* θ-Al2O3 in C2/m, F on O's site next to F on O's site, in its lowest form at each charge: DD-r²SCAN (remark: the supercell may bias an open shell's anisotropy; not checked against measurements) ∂E^f/∂ε_biax, (001) plane, tensile ε > 0, q = -1, EF = VBM -45 meV/%, formation energy change per unit tensile strain under [100] uniaxial stress, q = -1, EF at the valence band maximum -28 meV/%
* monoclinic hafnium oxide in No. 14, indium atom occupying a hafnium lattice site adjacent to a nitrogen atom occupying an oxygen lattice site, in its lowest form at each charge: hybrid DFT (HSE06) (remark: the supercell may bias an open shell's anisotropy; not checked against measurements) ∂E^f/∂ε_biax, (001) plane, tensile ε > 0, q = +1, EF = VBM -87 meV/%, formation energy change per unit tensile strain under [100] uniaxial stress, q = +1, EF at the valence band maximum -34 meV/%
* alpha-quartz SiO2 in P3221, Al on Si's site next to As on Si's site, in its lowest form at each charge: hybrid DFT (HSE06) (remark: the supercell may bias an open shell's anisotropy; not checked against measurements) ∂E^f/∂ε_biax, (001) plane, tensile ε > 0, q = +1, EF = VBM 1 meV/%, strain sensitivity of the defect formation energy under [100] uniaxial tensile stress, signed minimum over orientations (q = +1, Fermi level at VBM) -8 meV/%, max ∂E_form/∂ε for [100] uniaxial stress, tension positive, maximum taken over orientations, charge state q = +1, εF = VBM 11 meV/%